Cs₃La₃PuO₈ (R3̄m, rhombohedral) by r2SCAN meta-GGA => electron density of states mass 5.2 m_e, effective density of conduction states at 300 K 2.9e+20 per cm³, distance to the next conduction band of its spin 0.07 eV, distance to the conduction bottom of the other spin 0.55 eV, hole mass 7.0 m_e, hole density of states mass 4.6 m_e
KBa₄As₃O (I4/mcm, tetragonal) by r2SCAN+rVV10 => electron density of states mass 5.9 m_e, effective density of conduction states at 300 K 3.6e+20 per cm³, distance to the next conduction band 0.00 eV, hole mass 1.2 m_e, hole density of states mass 1.9 m_e, effective density of valence states at 300 K 6.5e+19 per cm³
CH₃OSCl (P2₁/c, monoclinic) by r2SCAN+rVV10 => electron density of states mass 1.4 m_e, effective density of conduction states at 300 K 4.3e+19 per cm³, distance to the next conduction band 0.07 eV, hole mass 1.8 m_e, hole density of states mass 2.1 m_e, effective density of valence states at 300 K 7.5e+19 per cm³
Sr₂CaP₄ (Fdd2, orthorhombic) by r2SCAN+rVV10 => electron density of states mass 0.80 m_e, effective density of conduction states at 300 K 1.8e+19 per cm³, distance to the next conduction band 0.00 eV, hole mass 1.7 m_e, hole density of states mass 3.7 m_e, effective density of valence states at 300 K 1.8e+20 per cm³
Sm₃FeAlS₇ (P6₃, hexagonal) by r2SCAN meta-GGA => electron density of states mass 7.0 m_e, effective density of conduction states at 300 K 4.6e+20 per cm³, distance to the next conduction band of its spin 0.20 eV, hole mass 4.3 m_e, hole density of states mass 4.5 m_e, effective density of valence states at 300 K 2.4e+20 per cm³
NaLi2VBr6 (R3) by r2SCAN+U+rVV10 => electron density of states mass 2.4 m_e, effective density of conduction states at 300 K 9.4e+19 per cm³, distance to the next conduction band of its spin 1.40 eV, distance to the conduction bottom of the other spin 1.30 eV, hole mass 4.1 m_e, hole density of states mass 6.3 m_e
Lu₂SiAt₂ (R3̄m, rhombohedral) by r2SCAN+rVV10 => electron density of states mass 1.6 m_e, effective density of conduction states at 300 K 5e+19 per cm³, distance to the next conduction band 2.54 eV, hole mass 0.60 m_e, hole density of states mass 1.3 m_e, effective density of valence states at 300 K 3.8e+19 per cm³
CsNaPb₂Cl₆ (R3, rhombohedral) by r2SCAN+rVV10 => electron density of states mass 2.7 m_e, effective density of conduction states at 300 K 1.1e+20 per cm³, distance to the next conduction band 0.01 eV, hole mass 0.61 m_e, hole density of states mass 0.58 m_e, effective density of valence states at 300 K 1.1e+19 per cm³
NdSmGeI₂ (P3m1, trigonal) by r2SCAN+rVV10 => electron density of states mass 1.0 m_e, effective density of conduction states at 300 K 2.6e+19 per cm³, distance to the next conduction band 2.49 eV, hole mass 1.0 m_e, hole density of states mass 2.0 m_e, effective density of valence states at 300 K 6.9e+19 per cm³
Sr₃CaTe₄ (Cmmm, orthorhombic) by r2SCAN+rVV10 => electron density of states mass 0.82 m_e, effective density of conduction states at 300 K 1.9e+19 per cm³, distance to the next conduction band 0.01 eV, hole mass 0.64 m_e, hole density of states mass 1.2 m_e, effective density of valence states at 300 K 3.3e+19 per cm³
BiScO₄ (Cmmm, orthorhombic) by r2SCAN meta-GGA => electron density of states mass 0.27 m_e, effective density of conduction states at 300 K 3.5e+18 per cm³, distance to the next conduction band 4.40 eV, hole mass 1.8 m_e, hole density of states mass 1.7 m_e, effective density of valence states at 300 K 5.8e+19 per cm³
NaTl₂InCl₄ (P2/m, monoclinic) by r2SCAN+rVV10 => electron density of states mass 0.50 m_e, effective density of conduction states at 300 K 8.9e+18 per cm³, distance to the next conduction band 0.07 eV, hole mass 0.40 m_e, hole density of states mass 0.43 m_e, effective density of valence states at 300 K 7.1e+18 per cm³
Fr₂NpI₆ (Fm3̄m, cubic) by r2SCAN+rVV10 => electron density of states mass 8.5 m_e, effective density of conduction states at 300 K 6.2e+20 per cm³, distance to the next conduction band of its spin 0.00 eV, hole mass 4.2 m_e, hole density of states mass 7.5 m_e, effective density of valence states at 300 K 5.2e+20 per cm³
LaY₂NpO₈ (P2/m, monoclinic) by r2SCAN meta-GGA => electron density of states mass 8.7 m_e, effective density of conduction states at 300 K 6.5e+20 per cm³, distance to the next conduction band 0.57 eV, hole mass 1.5 m_e, hole density of states mass 4.7 m_e, effective density of valence states at 300 K 2.5e+20 per cm³
C13H8Cl4N2 (P-1) by r2SCAN+rVV10 => electron density of states mass 4.5 m_e, effective density of conduction states at 300 K 2.4e+20 per cm³, distance to the next conduction band 0.08 eV, hole mass 4.1 m_e, hole density of states mass 4.6 m_e, effective density of valence states at 300 K 2.5e+20 per cm³
CsHoGeSe₃ (P2₁/m, monoclinic) by r2SCAN+rVV10 => electron density of states mass 1.5 m_e, effective density of conduction states at 300 K 4.4e+19 per cm³, distance to the next conduction band 0.85 eV, hole mass 0.91 m_e, hole density of states mass 2.4 m_e, effective density of valence states at 300 K 9.6e+19 per cm³